Calculated properties

Au4Sr4As3P (Imm2, no. 44), under biaxial strain of -0.5% in the (001) plane by HSE06 → maximum first-shell As–neighbour separation r_max 2.508 angstrom, out-of-plane strain normal to (001) 0.292 %